DFT (PBE) run on Pb2LuAsSe6 in No. 123 finished: volume per atom = 29.6 Å³ per atom
SevenNet-l3i5 (machine-learned potential) run on Sn4HfGe3 in P3m1 finished: elastic constant C44 = 5.14 GPa
PBE+D3(BJ) run on Al2SeS in No. 187 finished: lowest q = 0 optical phonon frequency ν_opt (minus sign if imaginary) = 25.35 cm^-1
DFT-LDA run on alpha-GaAsO4, -1.5% biaxial strain in the (11-20) plane finished: me* = 0.45 m₀
AM05 run on ScBiSeTe2, 2D sheet, +4.8% uniaxial strain along a shortest lattice vector finished: EA = 4.76 eV
DFT (PBEsol) run on B2 ScRu in Pm-3m finished: unit cell dimension a = 3.169 Å, mass density = 7.617 g/cc, average nearest-neighbor distance = 2.745 Å; vs lab value: a = 3.203 Å (CsCl type), density 7.4 g/cm³ (B2)
SevenNet-0 (machine-learned potential) run on CrNb3Hf3N7 in No. 8, +0.75% biaxial strain in the (010) plane finished: strain energy = 1.466 meV per atom, avg. in-plane stress (+ = tension) = 2.817 GPa
PET-OMat-S (machine-learned potential) run on Ni2Pt5CoFe2 in No. 99, -1% biaxial strain in the (100) plane finished: strain energy = 1.259 meV per atom, avg. in-plane stress (+ = tension) = -1.844 GPa
DFT (PBEsol) run on AlGa4P4As in No. 44, +1.6% biaxial strain in the (001) plane, other dimensions held finished: calculated bandgap energy = 1.29 eV
r2SCAN meta-GGA run on Sn2Ni2Cu3Ag in No. 25 finished: distance from Ag to its farthest first-shell neighbor = 2.842 Å
DFT (PBEsol) run on ZrMoP2 in Imm2, +1.5% uniaxial strain along [001] finished: unit cell dimension a = 3.234 Å, b lattice parameter = 3.389 Å, c-axis length = 11.72 Å, mass density = 6.442 g/cc, average nearest-neighbor distance = 2.495 Å, shortest bond length from P to its first coordination sphere = 2.436 Å
MACE-MPA-0 (machine-learned potential) run on Cr3Nb2Ti3N8 in No. 6 finished: volume per atom = 9.4 Å³ per atom
DFT-LDA run on TeBr2 in No. 136 finished: ΔHf = -0.39 eV per atom
DFT (PBE) run on AlAsO4 in No. 82 finished: modulus of rigidity (Hill average) = 18.80 GPa, Young's modulus (Voigt–Reuss–Hill average) = 44.58 GPa, elastic constant C11 = 56.87 GPa, elastic constant C12 = -9.63 GPa, elastic constant C13 = 18.70 GPa
DFT (PBE) run on BiHfCl, 2D sheet (remark: without LO-TO splitting) finished: highest phonon wavenumber at q = 0 (without LO–TO splitting) = 278 cm^-1
WC run on Nb5TaC2N4 in No. 12, +1.6% biaxial strain in the (010) plane finished: calculated bandgap energy = 0.00 eV
SevenNet-0 (machine-learned potential) run on PtCuAl2 in P4/mmm (remark: without LO-TO splitting) finished: highest phonon wavenumber at q = 0 (without LO–TO splitting) = 283 cm^-1
DFT (PBE) run on VBi2SbO8 in No. 82 (remark: doubtful) finished: me* = 1.16 m₀
PET-OMat-S+D3(BJ) (machine-learned potential) run on BiHfSrKO6 in No. 216, -1.5% biaxial strain in the (111) plane finished: volume per atom = 14.1 Å³ per atom
DFT (PBE) run on FeMn2Ge in No. 40, -3% uniaxial strain along [001] finished: distance from Mn to its farthest first-shell neighbor = 2.670 Å, mean transverse normal strain = 0.836 %
r2SCAN meta-GGA run on AlScIn2N4 in No. 8, +2% uniaxial strain along [100] finished: me* = 0.20 m₀
r2SCAN meta-GGA run on Ge5Si11 in No. 6, -1% biaxial strain in the (010) plane finished: strain energy = 2.851 meV per atom, avg. in-plane stress (+ = tension) = -2.169 GPa
DFT (PBE) run on InLiTe2 in No. 156, +0.75% biaxial strain in the (0001) plane finished: volume per atom = 34.8 Å³ per atom
optB88-vdW run on YLaTe6 in No. 38, +0.8% biaxial strain in the (001) plane (remark: doubtful) finished: mean density of states in a window of roughly ±0.2 eV centred on EF = 0.267 states/eV per atom